Compound	Space group	Theory	c-axis length [angstrom]
S (sulfur)	P3$_2$21	DFT (PBE)	4.422